Calculated properties

Within MACE-MPA-0 (machine-learned potential), Cd$_2$AgCu$_3$Ge$_2$S$_2$Te$_6$ (P1) is found to have a mean atomic volume of 28.1 Å^3/atom.